r²SCAN+rVV10 gives the band of the Si-C stretch of CH3 bonded to Si (mixed with the motion of the slab's own bonds; one mode per cell) at the reacting site after the step O-H* + SiMe3Cl → O-SiMe3* + HCl on amorphous SiO₂ with a surface OH density of 4.1 nm⁻² (1.5 nm² surface cell) (remark: one small patch, and a learned potential made the glass; the product may have lower forms; less sure, as it couples to atoms that were held) a weight of the assigned motion in the band of 23 %.